First-principles data

Within hybrid DFT (HSE06), the Si–Si complex (Si(Hf)–Si(Hf)) in monoclinic HfO2 (charge +1, spin 1/2, about C1 symmetry, nucleus: Si with 4 O at 1.65 to 1.71 Å, part of the defect, 3.2 Å from the atom with the most spin) is found to have a net spin on the atom (in its Voronoi cell) of 0.000 electrons.